Calculated properties

Task: estimate the r2SCAN+rVV10 result for Pm-3m ScPt3(111) on P63/mmc LiO(0001) (remark: this method failed a lab check: work of separation).
Answer: work of separation (WoS) 1.78 J m⁻²

Task: estimate the r2SCAN+rVV10 result for an AuSn4(010)/MoP(10-10) junction.
Answer: work of separation (WoS) 1.18 J m⁻², shortest distance across the interface 2.51 Å and contact potential difference Φ(film) − Φ(substrate) -1.13 eV

Q: What does r2SCAN+rVV10 give for a ZnSnAs2(100)/CaS(100) junction?
A: The work of separation (WoS) is 0.620 J m⁻², the shortest distance across the interface is 2.58 Å and the interface dipole barrier is 1.01 eV.

Task: estimate the r2SCAN+rVV10 with HSE06 band edges result for PbSe(110)/Y2O3(110).
Answer: ΔEv (film relative to the substrate) 2.52 eV and ΔEc (film relative to the substrate) -2.85 eV